{"compound": "InNiPt₂", "space_group": "#123", "method": "HSE06 hybrid DFT", "volume [Å³/atom]": 15.3}